Calculations on Sr2Ag4GaSn3 (space group C222) with DFT (r2SCAN) yield a DOS within ~0.4 eV of E_F of 0.433 states/eV per atom.

With hybrid DFT (HSE06), we obtain for TaGe₂ (space group No. 153) a DOS within ~0.4 eV of E_F of 0.267 states/eV per atom.

Calculations on a neutral Ca vacancy (site 2 of 2) in CaPtAs (space group P-6m2) (36-atom cell) with HISS (remark: doubtful) yield a DOS within ~0.4 eV of E_F of 0.355 states/eV per atom.

With r2SCAN+SOC, we obtain for a Ca_Ba center in BaLaZn₄ (space group No. 191) (25% Ca doping) a DOS within ~0.4 eV of E_F of 0.683 states/eV per atom.